Compound & Space group & Case & Method & Remark & Result \\
\hline
a-In–Ga–Zn–O with cation ratio In:Ga:Zn = 5:1:3 & - & O atom (bonded to 3 In; 2.97 Å from the defect) at an O vacancy holding one H (charge +1; as H on metal; the missing O was bonded to 3 In and 1 Zn; nearest metals Zn at 1.8 Å, In at 2.2 Å, In at 2.3 Å, In at 2.5 Å and In at 3.6 Å) & r²SCAN & such values missed their lab check; a learned potential made the glass & quadrupole coupling C_Q of ¹⁷O 4.18 MHz; field-gradient asymmetry η 0.73 \\
a-InGaO (In:Ga = 2:1) & - & In atom (neighbours O at 2.06, 2.12, 2.16, 2.19 and 2.20 Å; nearest metal Ga at 2.90 Å; 4.35 Å from the defect) at an O vacancy (charge +1; the missing O was bonded to 2 In and 1 Ga; nearest metals Ga at 1.8 Å, In at 2.2 Å, In at 2.6 Å, In at 3.2 Å and In at 3.4 Å) & LAK on r2SCAN geometries & a learned potential made the glass; it may ionize in a larger cell; this form is never the stable one in HSE06 & net s spin on the atom (in its PAW sphere) 0.004 electrons; net p spin on the atom (in its PAW sphere) 0.003 electrons; net d spin on the atom (in its PAW sphere) 0.000 electrons \\
Si & Fd-3m & in shear on (110) along [1-10], other stresses relaxed & r²SCAN & - & strain energy (at 21% shear strain) 137.6 meV/atom; strain energy (at 24.5% shear strain) 181.0 meV/atom; strain energy (at 28% shear strain) 227.4 meV/atom; strain energy (at 31.5% shear strain) 276.2 meV/atom; strain energy (at 35% shear strain) 326.3 meV/atom; strain energy (at 38.5% shear strain) 377.2 meV/atom \\
the aqueous cleavage of the Si-O bond of Si(OH)2-O in the ring Si(OH)2O(SiH2O) (a cluster model of strained SiO2) by OH⁻ & - & 3 further explicit waters, etchant at 1 mol/L, an alternative to the lowest path found, associative path & PBE0-D3(BJ)/SMD//B3LYP-D4 & this method missed its lab check & Gibbs energy barrier at 25 °C (largest rise from the reactants or any minimum reached first) 43.8 kJ/mol \\
gaseous SnF3 & - & name: tin trifluoride & ωB97X-D3(BJ) & - & zero-point energy 0.148 eV \\
gas-phase reaction WHBr3 → WBr2 + HBr & - & - & r2SCAN-D4//PBE0-D3(BJ) & not checked against measurements; a ground state's spin is unsure & reaction enthalpy at 298 K 290.5 kJ/mol \\
gaseous MoCp2F2 & - & name: bis(cyclopentadienyl)difluoromolybdenum & binary-encounter-Bethe (BEB) theory on Hartree-Fock orbitals with an ωB97M-V threshold & not checked against measurements; Hartree-Fock's electronic state may differ from DFT's & total electron-impact ionization cross section at 8 eV 0.284 Å²; total electron-impact ionization cross section at 10 eV 0.786 Å²; total electron-impact ionization cross section at 12 eV 1.96 Å²; total electron-impact ionization cross section at 15 eV 3.91 Å²; total electron-impact ionization cross section at 20 eV 8.97 Å²; total electron-impact ionization cross section at 30 eV 17.2 Å² \\
C40 NbSi$_2$(0001)/C40 NbSi$_2$(0001) interface with 6.7 × 10¹⁴ O atoms/cm² & - & layers listed bottom to top, close-packed directions aligned & r²SCAN & an idealized interface & net Bader charge per area of the O -10.5 e/nm² \\
hydroxylated m-ZrO$_2$($\bar{1}$11) slab carrying 4.5 bridging OH per nm² & - & aniline adsorbed, 1.33 nm² supercell, gas pressure 10 Pa & transition-state theory on rev-vdW-DF2//r2SCAN+rVV10 & not checked against measurements; includes a rearrangement of the surface & log10 of the equilibrium fractional coverage by the intact molecule, ignoring reactions (250 °C) -0.5 \\
the reaction C2H6* → 2 CH3* on Al-terminated γ-TiAl(110) & - & - & harmonic transition-state theory on optB88-vdW//rev-vdW-DF2 & the same calculation in rev-vdW-DF2 missed its lab check on barriers & log10 of the forward rate constant in s⁻¹ (200 °C) -16.9; log10 of the forward rate constant in s⁻¹ (300 °C) -11.9; log10 of the forward rate constant in s⁻¹ (400 °C) -8.3; log10 of the backward rate constant in s⁻¹ (300 °C, per site at unit coverages) -8.2; log10 of the reaction probability per collision from the gas (300 °C) -23.8 \\
O in an interstitial site at the Si-terminated CoSi$_2$(111)–Ti(0001) coincidence boundary & - & 1 solute per 0.86 nm², 7:12 surface unit cell match, twist angle 10.9°, Ti strain -2.2% and -2.2% & r²SCAN & not checked against measurements; an idealized interface, with no sites tried inside the Ti; the partner has distorted; the host has moments that may be an artifact; the interface was relaxed in a higher electronic state & segregation energy from an interstitial site in bulk CoSi2 (negative if bound) (most stable site) -4.91 eV \\
Ag_6 cluster on the clean TiC(100) surface & - & non-reacted adsorption configuration & RPBE & the same calculation in r2SCAN+rVV10 missed its lab check & energy of the heaped or upright form less the flat-lying form -0.47 eV \\
wet chemical oxidation of the Si-Si bond in silicon (cluster model Si(SiH$_3$)$_3$-SiH$_3$) by aqueous HO$_2$⁻ & - & 1 M etchant, +3 explicit H2O, multi-step oxidation & ωB97M-V/SMD//B3LYP-D4 & this method missed its lab check; a structure keeps a stray imaginary mode & electronic energy of the reactant complex relative to the separated reactants -32.2 kJ/mol \\
reaction Ru(acac)2(CO)2* → Ru(CH3C(O)CHC(CH2)O)(acac)(CO)2* + H* on Ru(0001) precovered with 1.9 acac per nm² & - & 1.59 nm² cell, acac: acetylacetonate & rev-vdW-DF2 & this method missed its lab check on clean surfaces' barriers & activation barrier from the adsorbed reactant 0.22 eV; energy of the transition state less that on the clean surface, both relative to the gas 0.85 eV \\
adsorbed CHCHCH on N/Ti-terminated TiN(100) & - & - & r2SCAN+rVV10//rev-vdW-DF2 & the same calculation in rev-vdW-DF2 missed its lab check & formation energy (against CH4(g) and H2(g)) 4.91 eV \\
clean AlN(11-20) & - & reaction Be (adatom) + Al (top layer) → Be (top layer) + Al (adatom) (an adatom's exchange into the top layer), 1.07 nm² cell & r2SCAN+rVV10 & not checked against measurements & activation barrier 1.22 eV; reverse barrier 1.66 eV \\
Mo(110)-(2×1) with 0.5 ML of O in threefold hollow sites & - & O atom (bonded to H and C; donating an H bond to O) of intact adsorbed HCOOH, at a coverage of 0.89/nm² & r2SCAN+rVV10 & at best metastable, as a reacted form is lower & bond length O-H 1.06 Å; bond length O-C 1.27 Å; hydrogen-bond length from H to its acceptor (donated to O) 1.44 Å; height above the adsorbate-free surface's top heavy atom 2.3 Å \\
Ge(111), with one H on each top Ge atom & - & etch step (*Ge)3GeH + HF(g) + H2O(g) → (*Ge)2GeHF + *GeH + H2O(g) (HF breaking the Ge-Ge back bond, with H2O as the proton's relay), 1.25 nm² cell & r2SCAN+rVV10 & not checked against measurements & co-adsorption energy of both molecules before reaction (negative if bound) -0.72 eV; reaction energy (from the separated reactants to the separated products) 0.55 eV; reaction energy (from the separated reactants to the adsorbed products, before desorption) 0.25 eV; desorption energy of the gaseous product 0.30 eV \\
m-HfO$_2$ & - & Sr$_{Hf}$ center, spin state with total moment 0 μB for defect charge 0 and 1 μB for defect charge -1, metastable form of the defect at charge 0 & HSE06 & one charge is never the lowest (negative U); such energies were too low in their lab check & vertical emission energy if radiative (electron capture at charge 0) 0.26 eV \\
isolated Ar⁰–Pb⁰ atom pair & - & lowest-lying state found, classical elastic scattering, repulsive part of the interaction, vs. relative kinetic energy & scalar-relativistic CCSD(T) & not checked against measurements & momentum-transfer cross section (at 100 eV) 4.95 Å²; momentum-transfer cross section (at 300 eV) 2.96 Å²; momentum-transfer cross section (at 1000 eV) 1.57 Å²; momentum-transfer cross section (at 3000 eV) 0.803 Å² \\
OH-terminated α-cristobalite SiO$_2$(101) with 4.9 OH nm⁻² as single silanols & - & reaction O-H* + TiBr4 → O-TiBr3* + HBr (first ligand exchange), periodic cell with a 1.63 nm² cross section & transition-state theory on HSE06-D3(BJ)//r2SCAN+rVV10 with a ωB97M-V cluster correction & r2SCAN+rVV10 missed its lab check on barriers & log10 of the rate of crossing the barrier in s⁻¹ (from the gas at 1 Torr, per free site, 100 °C) 1.4; log10 of the rate of crossing the barrier in s⁻¹ (from the gas at 1 Torr, per free site, 200 °C) 1.0; log10 of the rate of crossing the barrier in s⁻¹ (from the gas at 1 Torr, per free site, 300 °C) 0.7; log10 of the rate of crossing the barrier in s⁻¹ (from the gas at 1 Torr, per free site, 400 °C) 0.6; log10 of the rate constant of crossing the barrier in s⁻¹ (from the adsorbed state, 100 °C) 3.5; log10 of the rate constant of crossing the barrier in s⁻¹ (from the adsorbed state, 200 °C) 5.3 \\
clean (001) surface of germanium with 2×1 periodicity & - & reaction SiH4(g) → SiH3* + H* (dissociative adsorption; SiH3 goes to the Sn atom and H to the Ge atom) at the two atoms of one dimer (bare Ge and bare Sn), 2.56 nm² slab cell & rev-vdW-DF2//r2SCAN+rVV10 & r2SCAN+rVV10 missed its lab check on barriers; the saddle covers only part of the step & activation barrier (from the adsorbed state) 0.52 eV; transition-state energy (relative to the separated reactants) 0.26 eV \\
atomic Cl adsorbed on Si0.5Ge0.5(100), with OH on each dimer's Si and H on its Ge, on alternate sides of the row & - & surface coverage 0.82 /nm² & HSE06-D3//r2SCAN+rVV10 & not checked against measurements; one random arrangement of the alloy; a bond of the surface opens & adsorption energy (negative if bound) -2.31 eV; adsorption energy (against half a free Cl2 molecule) -1.00 eV \\
Cu impurity in the coherent twin boundary (Σ3 [1$\bar{1}$0](111) symmetric tilt) of FCC Ir & - & solute in place of Ir, solute density per area 3.12 nm⁻² & r2SCAN + Landauer transport & this method missed its lab check on pure metals' clean boundaries; may not be converged & specific resistance added to the clean boundary's 0.215 fΩ m²; specific resistance 0.313 fΩ m²; mean electron reflection probability 37.2 %; Landauer conductance per area 1.188 ×10¹⁵ S/m² \\
a-InGaO (In:Ga = 3:1) & - & In atom (bonded to 5 O; 3.08 Å from the defect) at interstitial H (charge -1; as H on metal; nearest metals In at 1.8 Å, In at 2.2 Å, In at 2.5 Å, In at 3.0 Å and In at 3.1 Å) & LAK on r2SCAN geometries & such values missed their lab check, which had only other elements; a learned potential made the glass; usually not the lowest form at this charge & quadrupole coupling C_Q of ¹¹⁵In 203 MHz \\
sinoite (N$_2$OSi$_2$) & - & O$_{N}$-N$_{O}$ pair, q = 0 & r²SCAN & - & Bader charge of Si (one atom 1.1 Å from the defect's centre) 3.06 e; Bader charge of N (one atom 1.4 Å from the defect's centre) -2.22 e; Bader charge of O (one atom 1.4 Å from the defect's centre) -1.68 e; Bader charge of Si (one atom 2.2 Å from the defect's centre) 3.15 e; Bader charge of N (one atom 2.4 Å from the defect's centre) -2.31 e; Bader charge of N (one atom 2.5 Å from the defect's centre) -2.31 e \\
CH$_3$O* on Si-terminated NiSi$_2$(111) & - & - & rev-vdW-DF2 & this method missed its lab check & formation energy (against CH4(g), H2O(g) and H2(g)) -0.14 eV \\
Ge–Si bond-breaking step in the wet etching of SiGe (modeled by the GeH$_2$(SiH$_3$)-SiH$_3$ cluster) by aqueous HF with HCl & - & microsolvated by 3 additional H2O, c(preassociated etchant) = 1 mol/L, direct path without an adduct & PBE0-D3(BJ)/SMD//B3LYP-D4 & this method missed its lab check & Gibbs energy of the reactant complex relative to the separated reactants (25 °C) 29.4 kJ/mol; Gibbs energy of the transition state relative to the separated reactants (Ge-F forms, Ge-Si breaks and 3 H transfers, 25 °C) 170.7 kJ/mol; Gibbs energy of the product complex relative to the separated reactants (25 °C) 39.0 kJ/mol \\
NCO⁻ + SnH$_3$ fragmentation channel of gas-phase SnH$_3$(NCO)⁻ & - & - & ωB97M-V//ωB97X-D3(BJ) & not checked against measurements & dissociation energy at 0 K 0.91 eV \\
cleavage of iodine from surface-bound SiF$_3$I, with SiF$_3$ and I both staying adsorbed, on Mo$_3$Si(110) terminated by silicon & - & - & RPBE//rev-vdW-DF2 & not checked against measurements & reaction energy (each species adsorbed separately) -0.96 eV \\
Cl on the Ti sublattice at the (131) twin in C54 TiSi$_2$ & - & solute loading 2.74 atoms nm⁻², a the shortest axis, c the longest & r2SCAN + Landauer transport & this method missed its lab check on pure metals' clean boundaries; the solute changed the boundary's structure; may not be converged & specific resistance added to the clean boundary's 0.24 fΩ m²; specific resistance 2.18 fΩ m²; mean electron reflection probability 57.7 %; Landauer conductance per area 0.2641 ×10¹⁵ S/m² \\
Al$_3$Zr$_4$ & P6/mmm, no. 191 & Al-rich by 0.2 at.% & r2SCAN + transition-state theory with r2SCAN vibrations & this method missed its lab check on diffusion in compounds; leaves out a mechanism that could be faster; a lower path may exist & Arrhenius activation energy at 300 °C of the net-transport (not tracer) diffusivity of Zr (in the basal plane) 4.59 eV; log10 of the net-transport (not tracer) diffusivity of Zr in cm²/s at 100 °C (in the basal plane) -64.0; log10 of the net-transport (not tracer) diffusivity of Zr in cm²/s at 300 °C (in the basal plane) -42.3; log10 of the net-transport (not tracer) diffusivity of Zr in cm²/s at 400 °C (in the basal plane) -36.3; prefactor of the net-transport (not tracer) diffusivity of Zr (in the basal plane) 0.01 cm²/s; activation volume of the net-transport (not tracer) diffusivity of Zr (in the basal plane) 1.00 atomic volumes \\